First-principles data

At the r²SCAN+rVV10 level, CsTiTe₂ (space group R-3m) shows a crystallographic density D_x of 5.51 g cm⁻³, a decomposition energy ΔE_d (compound minus competing phases) of 63 meV atom⁻¹, a cohesion energy of 3.70 eV/atom and a total density of states (TDOS) at E_F of 0.38 per eV per atom.
At the DFT-r2SCAN level, Ca2Ir2Al (space group Immm) shows a crystallographic density D_x of 8.00 g cm⁻³, a decomposition energy ΔE_d (compound minus competing phases) of -43 meV atom⁻¹, a cohesion energy of 5.08 eV/atom and a total density of states (TDOS) at E_F of 0.33 per eV per atom.
According to r²SCAN+rVV10, KCuIn₂S₄ (space group I-42m) has a crystallographic density D_x of 3.79 g cm⁻³ and a cohesion energy of 3.57 eV/atom.
According to DFT-r2SCAN, Ca₇Mn₁₆ZnAs₁₆ (space group P3m1) has a crystallographic density D_x of 4.69 g cm⁻³, a decomposition energy ΔE_d (compound minus competing phases) of 29 meV atom⁻¹ and a cohesion energy of 3.66 eV/atom.
According to DFT-r2SCAN, TiPt₅Ga (space group P4/mmm) has a crystallographic density D_x of 16.53 g cm⁻³, a decomposition energy ΔE_d (compound minus competing phases) of -11 meV atom⁻¹, a cohesion energy of 5.91 eV/atom and a total density of states (TDOS) at E_F of 0.34 per eV per atom.
At the r²SCAN+U level, HT-lithium cobaltate shows a crystallographic density D_x of 5.10 g cm⁻³ and a decomposition energy ΔE_d (compound minus competing phases) of -58 meV atom⁻¹. Experimentally, LiCoO2 (R-3m) has a density of 5.1 g/cm³.
At the DFT-r2SCAN level, CsLa₅Ge₂Te₄ (space group P2₁/m) shows a crystallographic density D_x of 5.65 g cm⁻³ and a cohesion energy of 4.67 eV/atom.
According to DFT-r2SCAN, Zn16S15 (space group I-43m) has a crystallographic density D_x of 4.22 g cm⁻³, a decomposition energy ΔE_d (compound minus competing phases) of 65 meV atom⁻¹ and a cohesion energy of 3.07 eV/atom.
At the r²SCAN+rVV10 level, CaF2 (space group P-62m) shows a crystallographic density D_x of 3.61 g cm⁻³, a decomposition energy ΔE_d (compound minus competing phases) of 33 meV atom⁻¹ and a cohesion energy of 5.59 eV/atom. Measurements on CaF2 (Fm-3m) find a cohesive energy of 1548 kJ/mol (298 K, enthalpy of atomization at 25 C). Measurements on CaF2 (cubic, Fm-3m) find a density of 3.18 g/cm³ (293 K).
According to r²SCAN+rVV10, AgPt₂O₄ (space group R-3m) has a crystallographic density D_x of 10.15 g cm⁻³, a cohesion energy of 4.24 eV/atom and a total density of states (TDOS) at E_F of 0.096 per eV per atom.
At the DFT-PBEsol level, Mo₂Pd (space group P2₁/m) shows a crystallographic density D_x of 11.03 g cm⁻³, a decomposition energy ΔE_d (compound minus competing phases) of 69 meV atom⁻¹ and a total density of states (TDOS) at E_F of 0.65 per eV per atom.
According to DFT-r2SCAN, Hf₅Ta₂TlPbB₁₀ (space group P3m1) has a crystallographic density D_x of 12.33 g cm⁻³, a decomposition energy ΔE_d (compound minus competing phases) of 92 meV atom⁻¹, a cohesion energy of 6.82 eV/atom and a total density of states (TDOS) at E_F of 0.21 per eV per atom.
According to DFT-r2SCAN, W2B3 (space group Pnma) has a crystallographic density D_x of 13.72 g cm⁻³, a decomposition energy ΔE_d (compound minus competing phases) of 16 meV atom⁻¹, a cohesion energy of 7.26 eV/atom and a total density of states (TDOS) at E_F of 0.20 per eV per atom.
At the DFT-r2SCAN level, ScGaO3 (space group P63cm) shows a crystallographic density D_x of 4.97 g cm⁻³ and a cohesion energy of 6.05 eV/atom.
At the DFT-r2SCAN level, LuNi3Rh3As4 (space group P-6m2) shows a crystallographic density D_x of 10.05 g cm⁻³, a decomposition energy ΔE_d (compound minus competing phases) of 43 meV atom⁻¹, a cohesion energy of 4.80 eV/atom and a total density of states (TDOS) at E_F of 0.30 per eV per atom.
According to DFT-r2SCAN, ScAl₇P₈ (space group P3m1) has a crystallographic density D_x of 2.35 g cm⁻³, a decomposition energy ΔE_d (compound minus competing phases) of 101 meV atom⁻¹ and a cohesion energy of 4.28 eV/atom.
At the DFT-PBEsol level, Hf₃Re₃N (space group Fd-3m) shows a crystallographic density D_x of 16.75 g cm⁻³, a decomposition energy ΔE_d (compound minus competing phases) of 7 meV atom⁻¹ and a total density of states (TDOS) at E_F of 0.52 per eV per atom.
According to DFT-r2SCAN, La2Pb5Sn3 (space group P4/mmm) has a crystallographic density D_x of 9.35 g cm⁻³, a decomposition energy ΔE_d (compound minus competing phases) of 14 meV atom⁻¹, a cohesion energy of 3.60 eV/atom and a total density of states (TDOS) at E_F of 0.53 per eV per atom.
According to DFT-r2SCAN, AgZn₂GaSe₄ (space group I-42m) has a crystallographic density D_x of 5.45 g cm⁻³, a decomposition energy ΔE_d (compound minus competing phases) of 9 meV atom⁻¹ and a cohesion energy of 3.03 eV/atom.
According to r²SCAN+rVV10, Na₄W₅S₂₀ (space group P1) has a crystallographic density D_x of 4.29 g cm⁻³, a decomposition energy ΔE_d (compound minus competing phases) of 52 meV atom⁻¹ and a cohesion energy of 4.45 eV/atom.
At the DFT-r2SCAN level, RbNaY₂O₄ (space group P6₃mc) shows a crystallographic density D_x of 4.67 g cm⁻³ and a cohesion energy of 5.65 eV/atom.
According to DFT-r2SCAN, IrPtGe2 (space group Pmn21) has a crystallographic density D_x of 13.90 g cm⁻³, a decomposition energy ΔE_d (compound minus competing phases) of 7 meV atom⁻¹, a cohesion energy of 5.59 eV/atom and a total density of states (TDOS) at E_F of 0.14 per eV per atom.
According to DFT-r2SCAN, Rb₂Zn₃Sn₂S₈ (space group C2) has a crystallographic density D_x of 3.94 g cm⁻³, a decomposition energy ΔE_d (compound minus competing phases) of 51 meV atom⁻¹ and a cohesion energy of 3.30 eV/atom.
At the DFT-r2SCAN level, Ir₈O (space group R-3m) shows a crystallographic density D_x of 20.28 g cm⁻³, a cohesion energy of 6.52 eV/atom and a total density of states (TDOS) at E_F of 0.799 per eV per atom.
According to DFT-r2SCAN, InAlP₂ (space group Pna2₁) has a crystallographic density D_x of 3.69 g cm⁻³, a decomposition energy ΔE_d (compound minus competing phases) of 3 meV atom⁻¹ and a cohesion energy of 3.76 eV/atom.
At the DFT-r2SCAN level, SrAl₂Te₂S₂ (space group R-3m) shows a crystallographic density D_x of 3.58 g cm⁻³ and a cohesion energy of 4.04 eV/atom.
According to r²SCAN+rVV10, Cs₂MgBr₄ (space group I4/mmm) has a crystallographic density D_x of 4.03 g cm⁻³, a decomposition energy ΔE_d (compound minus competing phases) of 14 meV atom⁻¹ and a cohesion energy of 3.27 eV/atom.
According to DFT-r2SCAN, Hf3Pb2C2 (space group P-6m2) has a crystallographic density D_x of 12.61 g cm⁻³, a decomposition energy ΔE_d (compound minus competing phases) of 23 meV atom⁻¹, a cohesion energy of 6.44 eV/atom and a total density of states (TDOS) at E_F of 0.25 per eV per atom.
According to DFT-r2SCAN, MgHf₄Nb₆Sn₄C₈ (space group R-3m) has a crystallographic density D_x of 9.08 g cm⁻³, a decomposition energy ΔE_d (compound minus competing phases) of 53 meV atom⁻¹, a cohesion energy of 6.72 eV/atom and a total density of states (TDOS) at E_F of 0.43 per eV per atom.
According to DFT-r2SCAN, Ag₃AlF₆ (silver hexafluoroaluminate) (space group C2/m) has a crystallographic density D_x of 5.99 g cm⁻³, a decomposition energy ΔE_d (compound minus competing phases) of 1 meV atom⁻¹ and a cohesion energy of 4.01 eV/atom.
At the r²SCAN+rVV10 level, Ag (space group Pm-3n) shows a crystallographic density D_x of 10.25 g cm⁻³, a decomposition energy ΔE_d (compound minus competing phases) of 102 meV atom⁻¹, a cohesion energy of 3.07 eV/atom and a total density of states (TDOS) at E_F of 0.26 per eV per atom. In the lab, Ag (Fm-3m) shows a cohesive energy of 2.95 eV per atom (0 K). In the lab, Ag (phase not stated) shows a density of 10.5 g/cm³ (293 K, cubic).
According to vdW-DF-cx, WMo₂Si (space group P4₂/mmc) has a crystallographic density D_x of 11.51 g cm⁻³, a decomposition energy ΔE_d (compound minus competing phases) of 42 meV atom⁻¹ and a total density of states (TDOS) at E_F of 0.45 per eV per atom.